According to DFT-PBEsol, a Hf adatom on Pd(111) has a closest Pd separation at the diffusion saddle point (lowest-barrier hop) of 2.34 Å, a transition-state height above the clean surface's topmost atom, for the lowest-barrier hop of 1.68 Å, a Bader partial charge at the lowest-barrier hop's transition state of 1.37 e and an abs(ms) of the adatom from Hirshfeld partitioning, saddle point of the lowest-barrier hop of 0.00 μB.